Calculated properties

a symmetry test for piezoelectricity gives Be2GaO2(BO3) in Imma a maximum thickness-mode coupling k_t² for longitudinal bulk acoustic waves of 0.0 %, a maximum longitudinal piezoelectric coefficient d_33 of 0.0 pC/N, an absolute value of the piezoelectric charge constant d_33 along the c axis of 0.0 pC/N, a piezoelectric coefficient e_33 along the direction of its maximum of 0.00 C/m², a maximum effective transverse piezoelectric coefficient e31,f of 0.00 C/m² and a maximum piezoelectric voltage constant g_33 of 0.0 mV m/N.

HSE predicts that Pt2SrAs2 in Pbcn has a calculated electronic band gap of 0.61 eV. In experiments on Pt2SrAs2 (incommensurate orthorhombic variant of CaBe2Ge2 type), the band gap is 0 eV (a metal, no gap).

r²SCAN predicts that Zn2MgCaO4 in Cmmm has a ρ_calc of 5.11 g/cm^3 and a crystal binding energy relative to isolated atoms of 4.53 eV per atom.

HSE gives Ag2B4O7 in I41cd a formation energy from the elements of -1.95 eV per atom.

r²SCAN predicts that the (101) surface of AlNb6Ta in I4/mmm has a surface energy γ of 2.27 J m-2.

r²SCAN gives the (11-21) surface of 4H-Ge in P63/mmc a surface energy γ of 1.15 J m-2. In the lab, Ge (Fd-3m) shows a surface energy of 1.06 J/m² ({111} implied).

HSE predicts that CdCeN2 in P3m1 has a calculated lowest direct bandgap of 2.97 eV, a ρ_calc of 7.38 g/cm^3 and a ΔE vs. competing phases of 151 meV per atom.

r2SCANh predicts that MgTiO2F2 in Pc has a calculated electronic band gap of 4.18 eV.

Boltzmann equation in PET-MAD, on a structure that the potential relaxed and DFT didn't gives SnPbGe2Te4 in R3m (temperature: 300) a wave-like tunneling fraction of κ_L at room temperature from the Boltzmann transport equation with a machine learning potential of 22.40 %, a 4ph share of the total scattering rate of heat-carrying phonons at room temperature (phonon BTE with an ML potential) of 17.2 %, a Λ_50 at room temperature (phonon BTE, MLIP) of 5.5 nm, an a-axis lattice thermal conductivity at room temperature (BTE, machine-learned potential) of 1.21 W/(m·K), a MLIP-based phonon thermal conductivity in the b direction at room temperature from Boltzmann transport theory of 1.21 W/(m·K) and a κ_ph ∥ c (300 K, BTE, ML potential) of 0.70 W/(m·K).

r2SCAN+D4 gives BiLiI4 in P2/m a net spin moment of 0.00 μB/atom.

r2SCAN+U with independent particles and r2SCAN+U's gap predicts that MoOsSr2O6 in P2_1/c has a spread of the absorption onset energy E_onset between polarisations of 0.03 eV, an IPA optical dielectric constant of 8.93, an optical absorption coefficient α at 589 nm of 16.79 per μm and a maximum theoretical power conversion efficiency (PCE) of a solar absorber layer 30 nm thick of 12.2 %.

r²SCAN predicts that the (112) surface of alpha-TeO2 in P41212 has a surface energy γ of 0.53 J m-2.

r²SCAN predicts that Zr2HfO in Pnna has an atomic volume of 17.8 Å3/atom.

r²SCAN predicts that silver hexathiohypodiphosphate (Ag2PS3) in P2_1/c has an elastic shear modulus of 12 GPa and a modulus of elasticity in tension of 32 GPa.

HSE predicts that Rb2SnSiTe4 in P21/c has a calculated lowest direct bandgap of 1.84 eV.

GGA-PBEsol predicts that TiMg2O3 in P6_3/mmc (temperature: 300) has a κ_L along the c axis at room temperature from the phonon BTE with PBEsol of 25.62 W/(m·K).

r²SCAN gives NZP-type calcium zirconium phosphate a compression modulus of 93 GPa.

HSE06+D3 predicts that Be2Li4As2S in P-3m1 has a net spin moment of 0.00 μB/atom.

r2SCAN+rVV10 predicts that Be3TeSe2 in P3_1 has a calculated lowest direct bandgap of 2.81 eV.

r²SCAN predicts that Co4Mn3Ge6 in Cmm2 has a formation energy from the elements of -0.08 eV per atom.

r²SCAN predicts that the (10-14) surface of YGe2Si6O in R-3m (remark: perhaps lowered by a distortion) has a surface energy γ of 1.58 J m-2.

r2SCAN+U gives Mn4CaO5 in C2/m an atomic volume of 11.5 Å3/atom.

r2SCAN+rVV10 gives Ta2Nb4GaAl3 in P21 an atomic volume of 16.6 Å3/atom.

r²SCAN predicts that AgIrDy2 in Fm-3m has a phonon-limited resistivity at room temperature along the most conductive direction (r2SCAN) of 14.80 μΩ-cm, a ρ_max/ρ_min over crystal directions in r2SCAN of 1.00, a phonon contribution to the resistivity at 77 K (Ziman formula, r2SCAN meta-GGA) of 3.17 μΩ-cm, a phonon-limited temperature coefficient of resistivity α (r2SCAN, 300 K) of 0.343 % per K, a Drude relaxation time at room temperature (r2SCAN) of 13.0 fs and a ħω_p (r²SCAN) of 5.05 eV.

Boltzmann equation in PET-MAD, on a structure that the potential relaxed and DFT didn't predicts that KCdP in P4/nmm (temperature: 300) has an average lattice thermal conductivity at room temperature from the Boltzmann transport equation with a machine-learned potential of 2.55 W/(m·K), a highest principal lattice thermal conductivity at room temperature from the Peierls–Boltzmann equation with a machine-learned force field of 3.06 W/(m·K), a Boltzmann-transport lattice thermal conductivity κ_l along the poorest-conducting direction at room temperature from a machine-learned force field of 1.53 W/(m·K), a κ_ph anisotropy ratio (max/min, 300 K, MLFF + BTE) of 2.00, an orientation-averaged phonon thermal conductivity at room temperature excluding phonon-isotope scattering (BTE with MLIP force constants) of 2.58 W/(m·K) and an average phonon broadening relative to mode frequency at room temperature from the BTE with a machine-learning force field of 2.40 %.

GGA-PBEsol predicts that Co2FeSc in Fm-3m has a ρ_el-ph (T = 300 K, lowest-resistivity direction) of 11.97 μΩ-cm, a mean spin polarisation of the phonon-limited current of 57 %, an unsigned mean current spin polarisation with phonon scattering alone of 57 % and a maximum spin polarization of the phonon-limited current over all directions of 57 %.

r²SCAN gives ZnCdTeBr2 in Imm2 a ρ_calc of 4.75 g/cm^3, a ΔE vs. competing phases of 69 meV per atom and a crystal binding energy relative to isolated atoms of 2.29 eV per atom.

r²SCAN predicts that the (110) surface of Th2KSi6N11 in P4bm has a surface energy γ of 1.64 J m-2.

r²SCAN gives Y3ScO6 in Ia-3 a compression modulus of 153 GPa.

r²SCAN gives Ni3Ba2N2 in Cmce (remark: the magnetic order is undecided) a net spin moment of 0.17 μB/atom.

r2SCAN+U, with HSE06's ε∞ gives MnTiSiO5 in P-1 a highest phonon frequency at Γ with the non-analytical term correction of 1049 cm⁻¹ and a birefringence Δn at zero frequency of 6.86.

phonons at Γ and the response to a field (r2SCAN) gives Cu4AgYO8 in I-4 (temperature: 900, bands: hse06, carriers: electrons, doping: 19) an ε_static as supplied to AMSET of 16.8 and a ħω_po of 38 meV.